| formula | case | theory | remark | shortest pseudocubic lattice parameter [Å] | bpc (apc ≤ bpc ≤ cpc) [Å] | maximum pseudocubic lattice parameter [Å] |
|---|---|---|---|---|---|---|
| antipolar orthorhombic (Pbca) Hf0.5Zr0.5O2 with Ce on 6.25% of the cation sites | clamped to the polar phase's (111) plane at 0% biaxial strain, in its own lowest orientation, one quasi-random Hf15Zr15Ce2O64 cell | DFT (PBEsol) | not checked against measurements | 5.048 | 5.082 | 5.250 |